Within LDA, a two-dimensional crystal of SnGeS2Se2 in P2/m (2L) (remark: doubtful: the gap is so narrow that the bands may be crossed or inverted) is found to have a calculated band gap of 0.09 eV.